At the r²SCAN level, elpasolite Cs2KLuF6 shows a CBM effective mass of 0.48 m_e.

According to r²SCAN, rocksalt ytterbium monophosphide has a ⟨q_Bader⟩(Yb) of 1.64 e and a ⟨q_Bader⟩(P) of -1.64 e.